Simulation summary

formula & space group & theory & result \\
\hline
Sc3RuCu2 & P4/mmm & DFT-r2SCAN & real relative permittivity (n² − k²) at 633 nm 0.27; imaginary part of the dielectric function at 633 nm 13 \\
Co$_{3}$Pd$_{2}$Ga$_{8}$ & Cmmm, #65 & DFT-r2SCAN & nearest-neighbour Co–Ga distance 2.41 angstrom; nearest-neighbour Pd–Ga distance 2.50 angstrom \\
V$_{3}$Ir$_{3}$Pt$_{2}$ & Immm, #71 & DFT-r2SCAN & ρλ along the worst axis 22.5 ×10⁻¹⁶ Ω m² \\
YFeNiP2 & I-4m2 & DFT-r2SCAN & number of 4d electrons per yttrium atom in filled states 2.3; Y 4d-band center vs. E$_{F}$ (occupied states) -3.58 eV; number of 3d electrons per iron atom in filled states 7.0; Fe 3d-band center vs. E$_{F}$ (occupied states) -2.28 eV; number of 3d electrons per nickel atom in filled states 8.9; Ni 3d-band center vs. E$_{F}$ (occupied states) -2.75 eV \\
CaNi4B & P6/mmm & DFT-r2SCAN & density of electronic states at ε$_{F}$ 0.52 per eV per atom \\
Re$_{2}$Co$_{21}$B$_{6}$ & Fm-3m, #225 & DFT-r2SCAN & plasma frequency ω$_{p}$ 2.03 eV; RMS Fermi velocity 1.17 ×10⁵ m/s; product of resistivity and mean free path 19.0 ×10⁻¹⁶ Ω m²; degree of transport spin polarisation 49 % \\
C17H11Br2NO2 & P-1 & r2SCAN+rVV10 & number of 2p electrons per carbon atom in filled states 2.7; occupied C 2p band centre relative to the VBM -5.10 eV; number of 1s electrons per hydrogen atom in filled states 0.7; occupied H 1s band centre relative to the VBM -5.86 eV; number of 2p electrons per oxygen atom in filled states 4.6; occupied O 2p band centre relative to the VBM -3.99 eV \\
Tl$_{2}$Sc$_{2}$HfTe$_{6}$ & C2/m, #12 & r2SCAN+rVV10 & main component V$_{zz}$ of the EFG tensor at Hf -4.78 ×10²¹ V/m²; asymmetry parameter η of the Hf EFG tensor 0.57; magnitude of the Hf quadrupole coupling constant 389 MHz; highest Hf NQR frequency 80.6 MHz \\
RaPbCl$_{4}$ & P4/mmm, #123 & DFT-HSE06 & theoretical bandgap energy 4.22 eV \\
C$_{24}$H$_{20}$BNa & I-42m, #121 & r2SCAN+rVV10 & nearest-neighbour C–H distance 1.08 angstrom; first-neighbor distance r(C–C) 1.39 angstrom; nearest-neighbour B–C distance 1.64 angstrom; nearest-neighbour Na–C distance 2.86 angstrom \\
SrPt$_{2}$Sb$_{2}$ & P4/nmm, #129 & DFT-r2SCAN & nearest-neighbour Pt–Sb distance 2.64 angstrom; nearest-neighbour Sr–Pt distance 3.46 angstrom \\
Na3BiO(OH)4·2H2O & P-1, no. 2 & r2SCAN+rVV10 & single-crystal elastic constant C44 7.8 GPa; single-crystal elastic constant C55 9.0 GPa; single-crystal elastic constant C66 34.1 GPa; single-crystal elastic constant C14 -1.6 GPa; single-crystal elastic constant C15 1.3 GPa; single-crystal elastic constant C16 2.3 GPa \\